Simulation summary

crystal	case	method	result
transition state of the gas-phase ligand exchange Ni(CH2CHCH2)Cp + BCl3 → NiCpCl + BCl2CH2CHCH2	triplet pathway	ωB97X-D3(BJ)	d(B–C) of the forming bond 2.70 Å; Mayer bond order of the incipient B···C bond 0.20
vapor-phase ligand metathesis of BBr₂CH₃ with Al(CH₃)₃ giving BBr(CH₃)₂ and Al(CH₃)₂Br	-	ωB97X-D3(BJ)	B–C internuclear separation for the new bond in the first-listed product 1.56 Å; B-C Mayer BO (bond formed, product 1) 1.21; B Hirshfeld charge (first product) 0.18 e; new Al–Br bond length in the second product 2.27 Å; Mayer bond order (MBO) of the newly formed Al–Br bond in the second product 1.12; q(Al) (Hirshfeld, second product) 0.55 e